Compound, Case, Functional, Remark, Result
a free-standing (011) film of 8 cation layers cut from monoclinic (P21/c) ZrO2, with 3 H2O taken up on each face per 38 Å² cell, PBEsol on r2SCAN+rVV10 geometries, not checked against measurements; sensitive to the arrangement of H, magnitude of the vacuum-level step across the film 0.00 eV
Pbcn HfO2 (111) slab in vacuum (5 cation layers), "orientation given for a 4.9 × 5.7 × 5.2 Å bulk cell, each surface carrying 4 adsorbed H2O per 48 Å²", r2SCAN+rVV10, not checked against measurements; some molecules are loosely bound and turn easily; sensitive to the arrangement of H, "magnitude of the vacuum-level step across the film 0.42 eV; change in ionization potential relative to the bare film (from the bulk VBM, averaged over both surfaces) -0.78 eV"
"substrate-free Hf0.5Zr0.5O2 film 6 cation layers thick, cut parallel to the (100) plane of the antipolar Pbca crystal", "cations ordered in alternating Hf and Zr planes, 4 H2O added to each face of the 27 Å² surface cell, Miller indices for a 10.0 × 5.2 × 5.1 Å cell", r2SCAN+rVV10, not checked against measurements; some molecules are loosely bound and turn easily; sensitive to the arrangement of H, "magnitude of the vacuum-level step across the film 0.01 eV; change in ionization potential relative to the bare film (from the bulk VBM, averaged over both surfaces) 0.10 eV"
"free-standing TiO2(001) thin film (rutile, P42/mnm, 10 cation layers)", "cell: 2×2, cell area: 84 Å², H2O uptake: 12 per face per cell", LDA on r2SCAN+rVV10 geometries, not checked against measurements; some molecules are loosely bound and turn easily; sensitive to the arrangement of H, magnitude of the vacuum-level step across the film 0.03 eV